Computed values

Calculations on a Pt atom occupying an Al lattice site (PtAl) in Al₄Sb₃As [P4̄3m] (an ordered alloy, in the growth that favours it most, with chemical potentials relative to the elements of -1.91 eV for Pt and -0.48 eV for Al) with r²SCAN+rVV10 with HSE06 band edges (remark: not checked against measurements) yield a ΔE_f(q = +1) with the Fermi energy at the VBM of 2.66 eV, a ΔE_f(q = 0) with the Fermi energy at the VBM of 3.12 eV, a ΔE_f(q = -1) with the Fermi energy at the VBM of 3.95 eV, a ΔE_f(q = -2) with the Fermi energy at the VBM of 5.44 eV, a ΔE_f(q = -3) with the Fermi energy at the VBM of 7.33 eV and a defect formation enthalpy with the Fermi energy at midgap of 3.12 eV. Calculations on a Li atom occupying an In lattice site (LiIn) in indium aluminum arsenide In₃AlAs₄ [P4̄3m] (an ordered alloy, in the growth that favours it most, with chemical potentials relative to the elements of -1.15 eV for Li and -0.72 eV for In) with r²SCAN+rVV10 with HSE06 band edges (remark: not checked against measurements) yield a ΔE_f(q = +2) with the Fermi energy at the VBM of 2.32 eV, a ΔE_f(q = 0) with the Fermi energy at the VBM of 2.18 eV, a ΔE_f(q = -1) with the Fermi energy at the VBM of 2.22 eV, a ΔE_f(q = -2) with the Fermi energy at the VBM of 2.53 eV and a defect formation enthalpy with the Fermi energy at midgap of 1.50 eV. Calculations on interstitial Mo in GaAl3P4 [P-43m] (an ordered alloy, in the growth that favours it most, with chemical potentials relative to the elements of -0.47 eV for Mo) with r²SCAN with HSE06 band edges (remark: a lower state may be missing; not checked against measurements) yield a ΔE_f(q = +2) with the Fermi energy at the VBM of 1.72 eV, a ΔE_f(q = +1) with the Fermi energy at the VBM of 2.31 eV, a ΔE_f(q = 0) with the Fermi energy at the VBM of 3.46 eV and a defect formation enthalpy with the Fermi energy at midgap of 3.46 eV. Calculations on a Pd atom occupying a Mg lattice site (PdMg) in magnesium zinc selenide MgZnSe₂ [P4̄m2] (an ordered alloy, in the growth that favours it most, with chemical potentials relative to the elements of -0.26 eV for Pd and -2.44 eV for Mg) with r²SCAN+rVV10 with HSE06 band edges (remark: an unsure finite-size correction; not checked against measurements) yield a ΔE_f(q = +3) with the Fermi energy at the VBM of 1.48 eV. With r²SCAN with HSE06 band edges, we obtain for a Co atom occupying a Ga lattice site (CoGa) in CuAu-I GaAlAs₂ (an ordered alloy, in the growth that favours it most, with chemical potentials relative to the elements of -0.17 eV for Co and -0.56 eV for Ga) (remark: not checked against measurements) a ΔE_f(q = 0) with the Fermi energy at the VBM of 1.70 eV, a ΔE_f(q = -1) with the Fermi energy at the VBM of 1.92 eV, a ΔE_f(q = -2) with the Fermi energy at the VBM of 3.89 eV and a defect formation enthalpy with the Fermi energy at midgap of 1.00 eV. Calculations on an Ir atom occupying a Cd lattice site (IrCd) in cadmoselite (CdSe) (in the growth that favours it most, with chemical potentials relative to the elements of 0 eV for Ir and -0.83 eV for Cd) with r²SCAN+rVV10 with HSE06 band edges (remark: not checked against measurements) yield a ΔE_f(q = +2) with the Fermi energy at the VBM of 1.71 eV, a ΔE_f(q = +1) with the Fermi energy at the VBM of 2.00 eV, a ΔE_f(q = 0) with the Fermi energy at the VBM of 2.77 eV, a ΔE_f(q = -1) with the Fermi energy at the VBM of 4.71 eV and a defect formation enthalpy with the Fermi energy at midgap of 2.77 eV. With r²SCAN+rVV10 with HSE06 band edges, we obtain for a Ge atom occupying a S lattice site (GeS) in stibnite (Sb₂S₃) (on the 4c site with 3 Sb neighbours at a mean 2.75 Å, in the growth that favours it most, with chemical potentials relative to the elements of -0.14 eV for Ge and -0.53 eV for S) (remark: not checked against measurements) a ΔE_f(q = -2) with the Fermi energy at the VBM of 3.81 eV and a defect formation enthalpy with the Fermi energy at midgap of 1.26 eV. Calculations on a Rh atom occupying a Zr lattice site (RhZr) in zirconium oxide ZrO₂ [Pca2₁] (with the pure elements as reservoirs) with HSE06 (remark: an unsure finite-size correction; a hybrid suits this metal reservoir poorly; not checked against measurements) yield a ΔE_f(q = -5) with the Fermi energy at the VBM of 28.76 eV. With r²SCAN with HSE06 band edges, we obtain for Ir on B's site in Al7BN8 [Cm] (an ordered alloy, in the growth that favours it most, with chemical potentials relative to the elements of 0 eV for Ir and -1.72 eV for B) (remark: the host itself is unstable; the chemical potentials are unsure; not converged with the cell's size; an unsure finite-size correction; not checked against measurements) a ΔE_f(q = +3) with the Fermi energy at the VBM of -0.51 eV and a ΔE_f(q = -4) with the Fermi energy at the VBM of 19.21 eV. With r²SCAN+rVV10 with HSE06 band edges, we obtain for a Bi atom occupying a Se lattice site (BiSe) in rhombohedral InSe (on the 3a site with 3 In neighbours at a mean 2.65 Å, in the growth that favours it most, with chemical potentials relative to the elements of -0.08 eV for Bi and -1.31 eV for Se) (remark: not checked against measurements) a ΔE_f(q = 0) with the Fermi energy at the VBM of 1.25 eV, a ΔE_f(q = -1) with the Fermi energy at the VBM of 1.36 eV and a defect formation enthalpy with the Fermi energy at midgap of 0.78 eV. With r²SCAN with HSE06 band edges, we obtain for interstitial Pd in α-TeO2 [P41212] (in the growth that favours it most, with chemical potentials relative to the elements of -0.07 eV for Pd) (remark: a lower state may be missing; an unsure finite-size correction; not checked against measurements) a ΔE_f(q = +4) with the Fermi energy at the VBM of -2.61 eV and a ΔE_f(q = +3) with the Fermi energy at the VBM of -2.10 eV. With r²SCAN with HSE06 band edges, we obtain for Ir on Zn's site in Zn2SnO4 [P4122] (on the 4a site with 6 O neighbours at a mean 2.13 Å, in the growth that favours it most, with chemical potentials relative to the elements of 0 eV for Ir and -1.86 eV for Zn) (remark: an unsure finite-size correction; not checked against measurements) a ΔE_f(q = +3) with the Fermi energy at the VBM of -3.76 eV. Calculations on a Sb atom occupying a Zn lattice site (SbZn) in magnesium zinc selenide MgZn₃Se₄ [P4̄3m] (an ordered alloy, in the growth that favours it most, with chemical potentials relative to the elements of 0 eV for Sb and -1.21 eV for Zn) with r²SCAN with HSE06 band edges (remark: the defect may not keep this charge in a larger cell; not checked against measurements) yield a ΔE_f(q = -2) with the Fermi energy at the VBM of 7.52 eV. With r²SCAN+rVV10 with HSE06 band edges, we obtain for a Ce atom occupying a Mo lattice site (CeMo) in 2H-MoSe₂ [P6₃/mmc] (with chemical potentials relative to the elements of 0 eV for Ce and 0 eV for Mo) (remark: not checked against measurements) a ΔE_f(q = 0) with the Fermi energy at the VBM of 0.31 eV, a ΔE_f(q = -1) with the Fermi energy at the VBM of 0.58 eV, a ΔE_f(q = -2) with the Fermi energy at the VBM of 1.29 eV and a defect formation enthalpy with the Fermi energy at midgap of -0.12 eV. Calculations on I on Te's site in Bi3SbTe6 [R-3m] (an ordered alloy, on the 3a site with 6 Bi neighbours at a mean 3.26 Å, in the growth that favours it most, with chemical potentials relative to the elements of -1.06 eV for I and -0.22 eV for Te) with r²SCAN+rVV10 with HSE06 band edges + a hydrogenic model with r²SCAN's band mass (remark: not checked against measurements) yield a ΔE_f(q = 0) with the Fermi energy at the VBM of 1.10 eV. Calculations on a Zn atom occupying a Sb lattice site (ZnSb) in BiSbTe₃ [P2/m] (an ordered alloy, in the growth that favours it most, with chemical potentials relative to the elements of -1.07 eV for Zn and -0.33 eV for Sb) with r²SCAN+rVV10 with HSE06 band edges (remark: an unsure finite-size correction; not checked against measurements) yield a ΔE_f(q = +1) with the Fermi energy at the VBM of 1.31 eV, a ΔE_f(q = -1) with the Fermi energy at the VBM of 0.75 eV and a defect formation enthalpy with the Fermi energy at midgap of 0.45 eV.